Calculated properties

polar orthorhombic (Pca21) Hf0.5Zr0.5O2 with La on 6.25% of the cation sites, Si on 3.12% of the cation sites and compensating vacancies on 1.56% of the O sites, stress-free, one quasi-random Zr15Hf14La2SiO63 cell, uniform polarization reversal with the polar and spacer layers swapping roles by PBEsol (remark: not checked against measurements; includes an atom's hop to another site) => polarization switching barrier 46.9 meV per formula unit, energy of the polarization-reversed state with respect to the starting state, for a fixed dopant arrangement 2.8 meV per formula unit, ferroelectric polarization P_s along c, half of the total reversal 2P_s 48.8 μC/cm2